Calculated properties

When HCl on clean Ta(110) (non-dissociative adsorption, θ = 0.81 nm⁻²) is calculated with r2SCAN+rVV10 (remark: at best metastable, as a reacted form is lower in r2SCAN+rVV10), the deformation energy of the substrate is 0.09 eV, the adsorbate distortion energy is 0.00 eV, the interaction energy of the deformed adsorbate and surface is -0.44 eV, the nonlocal dispersion component of E_ads is -0.16 eV, the ΔZPE_ads is 0.03 eV and the largest harmonic wavenumber of the adsorbed species is 2766 cm-1.
We ran HSE06-D3(BJ)//r2SCAN+rVV10 on the reaction [C6H6N]* + HfI4 → I* + [C6H6N]HfI3 at a full inhibitor layer of aniline (bound by aniline + OH* → C6H6N* + H2O; 4.2 per nm²) on amorphous HfO2 surface with an OH density of 6.7 nm⁻² (surface cell area 1.19 nm²) (remark: not checked against measurements; one patch of a glass that a learned potential made) and found that its adsorbed-product state energy with respect to the isolated reactants is -0.87 eV and its reaction energy including product desorption, relative to the separated reactants is 0.27 eV.
When the reaction CHNC* → CH* + CN* on Ni-terminated δ-Ni2Si(100) (axes b < a < c) is calculated with rev-vdW-DF2, the transition-state N–C bond length for the bond being broken is 1.90 angstrom, the absolute value of the transition-state imaginary frequency, frozen slab is 426 cm-1, the Bader charge on the adsorbate in the transition state (net) is -1.29 e and the zero-point vibrational energy correction to the forward reaction barrier is -0.04 eV.
When a single Mo adatom on Mo(110) with Si in a quarter of its top layer is calculated with PBEsol (remark: the same calculation in r2SCAN+rVV10 missed its lab check on metal adatoms; the added element's arrangement is assumed), the adatom adsorption energy, E_ads = E(slab+atom) − E(slab) − E(atom) is -5.543 eV.
We ran scalar-relativistic MP2 on the isolated neutral Sr–Os diatomic system (lowest-energy state found, zero impact parameter, as a function of c.m. collision energy) (remark: not checked against measurements; lacks spin-orbit coupling, which matters here) and found that its classical turning point at 100 eV is 1.167 angstrom.
When the reaction Si-H + CH3OH → Si-OCH3 + H2 of one molecule with one Si-H bond in a-SiCN:H with 39 at.% H (modeled as Si36N22C28H54) (mean value for 3 representative bonds) is calculated with r2SCAN+rVV10 (remark: barely checked against measurements; the glass is a bond-switching model; probably about 0.2 eV too low, to judge by coupled cluster on molecules), the reaction barrier measured from the free molecule and the empty glass is 1.36 eV and the barrier to reaction from the molecule's energetically most favourable state beside the bond is 1.95 eV.
We ran HISS on a dangling bond of Si3≡Si• type near the Si(001)/SiO2 interface (0.7 Å into the Si from interface 2, total charge 0, reaction: Si-H → bare Si + H on a nearby anion) (remark: one path at one site in one model; the same calculation in HSE06 missed its lab check) and found that its barrier for the forward reaction is 2.63 eV, its reverse activation energy is 0.11 eV and its reaction energy is 2.52 eV.
When fluorine atom bound to the bare copper(111) surface (at an adsorbate coverage of 1.14 per square nanometre) is calculated with r2SCAN+rVV10, the Q_Bader(adsorbate), net is -0.72 e, the change in surface work function due to the adsorbate is 0.17 eV and the absolute value of the Hirshfeld magnetic moment on the adsorbate is 0.00 μ_B.
When the gas-phase reaction NiF2 + SiH4 → NiHF + SiH3F is calculated with PBE0-D3(BJ) (remark: not checked against measurements; oxidative addition wasn't searched), the one-step enthalpic barrier at 298 K, measured from the isolated reactants is -1.6 kJ/mol and the ΔS^‡ of the elementary step at 298 K and 1 bar, vs. separated reactants is -114 J/(mol K).
We ran ωB97M-V/SMD//B3LYP-D4 on the aqueous Si–O cleavage intermediate of Si(OSiH3)F2-OSiH3 (cluster model for SiO2) with OH⁻ as the attacking species (3 further explicit waters, etchant at 1 mol/L, associative path; at this point: adduct) and found that its Wiberg index of the scissile Si–O bond to the leaving group is 0.68, its IAO partial charge of the central Si is 1.93 e and its IAO partial charge of the leaving oxygen atom is -1.02 e.
We ran transition-state theory on rev-vdW-DF2//r2SCAN+rVV10 on the reaction HfCl4 → HfCl3* + Cl* at a full inhibitor layer of butanal (bound by butanal → C4H7O* + ½ H2; 4.0 per nm²), less one molecule per cell, on clean (110) facet of W (in-plane cell area 1.48 nm², pressure of the gas 10 Pa) (remark: not checked against measurements; the product can fall back, so it assumes a further step that takes 1 s; with estimated vibrations) and found that its common logarithm of the net per-site reaction rate in s⁻¹ at 150 °C, competition from other reactions ignored is 3.4, its common logarithm of the net per-site reaction rate in s⁻¹ at 250 °C, competition from other reactions ignored is 2.9 and its common logarithm of the net per-site reaction rate in s⁻¹ at 350 °C, competition from other reactions ignored is 2.5.
We ran r2SCAN+rVV10 on the reaction Ge-H* + SiCl4 → Ge-SiCl3* + HCl (ligand exchange on a hydrogen-ended surface) on dimerized Ge(100)-(2×1), θ(H) = 1 ML, one H on every dimer atom (1.28 nm² supercell) and found that its new Si-Ge bond length in the product is 2.37 angstrom.
We ran HSE06 on Pca21-phase HfO2 in which Zr fills adjacent cation planes normal to a in turn, on 75% of the cation sites (σ = 0, Zr24Hf8O64 supercell) and found that its orientationally averaged static dielectric constant, clamped cell is 23.7, its κ along the long axis a (static, fixed strain) is 20.3, its ε22^S (static) is 25.7 and its εcc(0) at fixed strain, c being the polar axis is 25.1.
When the reaction CH2CHCH2* + O* → CH2CHCH* + OH* on the Rh(211) surface is calculated with RPBE//rev-vdW-DF2, the transition-state energy relative to the separately adsorbed reactants is 2.06 eV.
When B-F bond rupture in [B(OH)F2-F]⁻ by H3O⁺ attack (aqueous acid hydrolysis) (with 3 extra water molecules treated explicitly, 1 mol L⁻¹ etchant, via a dissociative pathway) is calculated with DLPNO-CCSD(T)/CBS//B3LYP-D4 plus ωB97M-V/SMD solvation (remark: this method missed its lab check), the ΔGRC relative to isolated reactants (T = 25 °C) is 8.6 kJ/mol, the Gibbs energy of the first transition state relative to the separated reactants (B-F breaks and H transfer, 25 °C) is 72.6 kJ/mol, the Gibbs free energy of the intermediate (bond cleaved, nothing in its place) relative to the separated reactants at 25 °C is 67.1 kJ/mol and the relative Gibbs energy of the post-reaction complex (25 °C, separated reactants as zero) is 32.3 kJ/mol.
We ran r2SCAN on HSE06 geometries on Sn_{Si}–V_{Si} in c-Si (spin-1 center with charge 0, near-D3d configuration) (remark: the ground state is unsure) and found that its N↑ − N↓ summed over all Si atoms is 2.03 electrons and its N↑ − N↓ summed over all Sn atoms is -0.03 electrons.
When the reaction C3H9Si* + H2 → C3H10Si + H* at a full inhibitor layer of (dimethylamino)trimethylsilane (bound by SiMe3(NMe2) + H* → SiC3H9* + C2H7N; 2.7 per nm²) on native oxide of tungsten, modeled as amorphous WO3 with 4.1 OH per nm² (surface cell area 1.46 nm²) is calculated with r2SCAN+rVV10 (remark: this method missed its lab check on layers' densities and losses; one patch of a glass that a learned potential made), the adsorbed-product state energy with respect to the isolated reactants is 1.17 eV, the reaction energy including product desorption, relative to the separated reactants is 1.56 eV and the reaction energy for desorption of the gaseous product is 0.39 eV.
We ran r2SCAN+rVV10 with PBEsol's Born charges and ε∞ on Ti-site co-substituted SrTiO3 perovskite (1 Al + 1 Ta, 4-f.u. cell) (lowest arrangement found, stress-free, space group P4/m, pseudocubic axes a ≤ b ≤ c, single domain at 0 K and fixed strain) (remark: this method missed its lab check; omits the quantum motion that keeps real SrTiO3 non-polar) and found that its ΔD/(ε0 ΔE) along c between E = ±1 MV/cm is 99.6, its induced dipole moment per unit volume along c in a 1 MV/cm field is 8.73 μC/cm² and its volumetric capacitive energy density at 1 MV cm⁻¹ along c is 3.43 J/cm³.
When the isolated neutral Ar–Sn diatomic system (pair energy minus the sum of the isolated-atom energies, lowest state found) is calculated with scalar-relativistic PBE0 (remark: not checked against measurements), the pair potential V(r) at r = 2 Å is 3.548 eV, the pair potential V(r) at r = 2.2 Å is 1.640 eV, the pair potential V(r) at r = 2.4 Å is 0.726 eV, the pair potential V(r) at r = 2.6 Å is 0.294 eV, the pair potential V(r) at r = 2.8 Å is 0.096 eV and the pair potential V(r) at r = 3 Å is 0.012 eV.
We ran PBEsol on the [-12-10] step (for a miscut toward (0001)) on the (10-11) surface of Ru [P6_3/mmc] ((20-23) vicinal slab, no reconstruction, step height 1 layer, terrace width 10.8 Å, short first interlayer spacing on the terrace, lowest-energy step-edge termination (PBEsol), minimum coordination number 7 at Ru, evaluated at the Ru site of coordination number 7 within 3.15 Å) and found that its atomic shift from the bulk-truncated position perpendicular to the vicinal plane (positive toward the vacuum) is -0.15 angstrom, its mean bond strain with respect to the bulk crystal is -2.9 % and its occupied d-band center relative to the Fermi level is -2.63 eV.
When gas-phase bond cleavage in SiHF2⁻ yielding SiF2 + H⁻ is calculated with ωB97M-V//ωB97X-D3(BJ) (remark: not checked against measurements), the dissociation energy at 0 K is 2.61 eV.
When a Ga dangling bond back-bonded to three N atoms near the SiO2/GaN(1-100) interface (0.7 Å into the GaN from interface 2, Fermi level at the VBM of GaN, against H2 molecules) is calculated with HSE06 (remark: one site in one model; not checked against measurements), the ΔEf (q = +1) from the H-terminated site is -1.89 eV, the ΔEf (q = 0) from the H-terminated site is 1.01 eV and the ΔEf (q = -1) from the H-terminated site is 4.80 eV.
We ran r²SCAN on an In atom (bonded to 6 O; to 5 O without the defect; 3.79 Å from the defect) at interstitial H (charge -1; as H on metal; nearest metals Ga at 1.5 Å, Ga at 2.2 Å, Ga at 2.8 Å, Ga at 3.1 Å and Ga at 3.7 Å) in a-In-Ga-O (cation ratio In:Ga = 1:2) (remark: such values missed their lab check, which had only other elements; a learned potential made the glass; usually not the lowest form at this charge; includes a lasting rearrangement of the glass) and found that its ¹¹⁵In NQCC (C_Q) is -226 MHz and its electric-field-gradient (EFG) asymmetry η is 0.44.
When HCOOH adsorbed on OH-terminated amorphous Al2O3 (7.2 OH nm⁻²) (coverage 0.90 per nm², reacted: split into CHO2 (on Al) and H (on O), 1 O-H bond opened) is calculated with HSE06-D3//r2SCAN+rVV10 (remark: not checked against measurements; one small patch, and a learned potential made the glass; the surface is metastable, as it has a lower form; other products may be lower), the reactive adsorption energy from the gas (negative if exothermic) is -1.35 eV.